[ωB97M-V/SMD//B3LYP-D4] the third intermediate in the aqueous cleavage of the Ge-O bond of Ge(OH)2F-OSiH3 (a cluster model of SiGe's oxide) by water, 3 further explicit waters, in pure water, associative path; at this point: adduct: Wiberg bond index of the Ge–O bond to the leaving group = 0.38, IAO atomic charge at the Ge centre = 1.78 e, IAO charge on the leaving O = -0.85 e
[ωB97M-V/SMD//B3LYP-D4] aqueous GeH2(SiH3)-OH, before any attack on the bond shown by the dash: Wiberg bond index of the Ge–O bond to the leaving group = 0.74, IAO atomic charge at the Ge centre = 0.67 e, IAO charge on the leaving O = -0.90 e, HOMO energy level (E_HOMO) = -10.157 eV, lowest virtual orbital energy εL (possibly a diffuse state) = 1.017 eV
[ωB97M-V/SMD//B3LYP-D4] Ge(OH)3-OGe(OH)3 in water, prior to attack on the bond marked by the dash: Wiberg bond index of the Ge–O bond to the leaving group = 0.73, IAO atomic charge at the Ge centre = 1.80 e, IAO charge on the leaving O = -0.94 e, HOMO energy level (E_HOMO) = -11.494 eV, lowest virtual orbital energy εL (possibly a diffuse state) = 0.254 eV
[ωB97M-V/SMD//B3LYP-D4] third transition state in the aqueous cleavage of the Ge-O bond of GeCl(OH)2-OGeH3 (a cluster model of GeO2) by acid hydrolysis with H3O⁺, 3 further explicit waters, etchant at 1 mol/L, associative path; at this point: Ge-O breaks: Wiberg bond index of the Ge–O bond to the leaving group = 0.19, IAO atomic charge at the Ge centre = 1.59 e, IAO charge on the leaving O = -0.81 e
[ωB97M-V/SMD//B3LYP-D4] first transition state in the aqueous cleavage of the Ge-O bond of Ge(OH)3-OSi(OH)3 (a cluster model of SiGe's oxide) by acid hydrolysis with H3O⁺, 3 further explicit waters, etchant at 1 mol/L, associative path; at this point: Ge-O forms: Wiberg bond index of the Ge–O bond to the leaving group = 0.71, IAO atomic charge at the Ge centre = 1.78 e, IAO charge on the leaving O = -0.97 e, Wiberg bond order of the Ge–O bond being formed = 0.18
[ωB97M-V/SMD//B3LYP-D4] first transition state in the aqueous cleavage of the Ge-O bond of GeH3-OH by H3PO4, 3 further explicit waters, etchant at 1 mol/L, associative path; at this point: Ge-O forms and 2 H transfers: Wiberg bond index of the Ge–O bond to the leaving group = 0.58, IAO atomic charge at the Ge centre = 0.81 e, IAO charge on the leaving O = -0.74 e, Wiberg bond order of the Ge–O bond being formed = 0.08
[ωB97M-V/SMD//B3LYP-D4] fourth intermediate in the aqueous cleavage of the Ge-O bond of Ge(OH)2F-OSiH3 (a cluster model of SiGe's oxide) by HF, 3 further explicit waters, etchant at 1 mol/L, associative path; at this point: adduct: Wiberg bond index of the Ge–O bond to the leaving group = 0.34, IAO atomic charge at the Ge centre = 1.78 e, IAO charge on the leaving O = -0.82 e
[ωB97M-V/SMD//B3LYP-D4] first intermediate in the aqueous cleavage of the Ge-O bond of Ge(OH)2F-OGe(OH)3 (a cluster model of GeO2) by HF with H3O⁺, 3 further explicit waters, etchant at 1 mol/L, its parts already together, associative path; at this point: adduct: Wiberg bond index of the Ge–O bond to the leaving group = 0.69, IAO atomic charge at the Ge centre = 1.82 e, IAO charge on the leaving O = -0.93 e
[ωB97M-V/SMD//B3LYP-D4] second intermediate in Ge–O bond cleavage of Ge(OH)3-OGe(OH)3 (GeO2 cluster model) by HBr in water, 3 further explicit waters, etchant at 1 mol/L, its parts already together, associative path; at this point: adduct: Wiberg bond index of the Ge–O bond to the leaving group = 0.42, IAO atomic charge at the Ge centre = 1.58 e, IAO charge on the leaving O = -0.79 e, bond order (Wiberg) of the new Ge–Br linkage = 0.63
[ωB97M-V/SMD//B3LYP-D4] third transition state for cleavage of the Ge–O bond in the GeO2 cluster model Ge(OH)3-OGe(OH)3 by HF2⁻ in aqueous solution, 3 further explicit waters, etchant at 1 mol/L, associative path; at this point: Ge-O breaks: Wiberg bond index of the Ge–O bond to the leaving group = 0.06, IAO atomic charge at the Ge centre = 1.82 e, IAO charge on the leaving O = -0.87 e
[ωB97M-V/SMD//B3LYP-D4] the third transition state in the aqueous cleavage of the Ge-O bond of Ge(OH)3-OH by HF, 3 further explicit waters, etchant at 1 mol/L, associative path; at this point: Ge-O breaks: Wiberg bond index of the Ge–O bond to the leaving group = 0.08, IAO atomic charge at the Ge centre = 1.82 e, IAO charge on the leaving O = -0.80 e
[ωB97M-V/SMD//B3LYP-D4] fifth transition state in the aqueous cleavage of the Ge-O bond of GeF3-OGe(OH)3 (a cluster model of GeO2) by H2O2 (keeping its O-O bond), 3 further explicit waters, etchant at 1 mol/L, associative path; at this point: H transfer: Wiberg bond index of the Ge–O bond to the leaving group = 0.40, IAO atomic charge at the Ge centre = 1.81 e, IAO charge on the leaving O = -0.78 e
[ωB97M-V/SMD//B3LYP-D4] the second intermediate in the aqueous cleavage of the Ge-O bond of Ge(OH)3-OGe(OH)3 (a cluster model of GeO2) by two HF, 3 further explicit waters, etchant at 1 mol/L, its parts already together, associative path; at this point: adduct: Wiberg bond index of the Ge–O bond to the leaving group = 0.43, IAO atomic charge at the Ge centre = 1.79 e, IAO charge on the leaving O = -0.82 e, bond order (Wiberg) of the new Ge–F linkage = 0.51
[ωB97M-V/SMD//B3LYP-D4] intermediate species in Ge–O bond rupture via F⁻ attack on Ge(OGeH3)(OH)2-OGeH3 (a molecular model of GeO2) in aqueous medium, 3 further explicit waters, etchant at 1 mol/L, associative path; at this point: adduct: Wiberg bond index of the Ge–O bond to the leaving group = 0.68, IAO atomic charge at the Ge centre = 1.73 e, IAO charge on the leaving O = -0.92 e, bond order (Wiberg) of the new Ge–F linkage = 0.43
[ωB97M-V/SMD//B3LYP-D4] aqueous GeH(GeH3)2-OH, before any attack on the bond shown by the dash: Wiberg bond index of the Ge–O bond to the leaving group = 0.73, IAO atomic charge at the Ge centre = 0.59 e, IAO charge on the leaving O = -0.89 e, HOMO energy level (E_HOMO) = -9.004 eV, lowest virtual orbital energy εL (possibly a diffuse state) = 1.026 eV